Y4Ni3Ir [Pmm2] was studied in r²SCAN, where its formation energy per atom equals -0.5 eV per atom.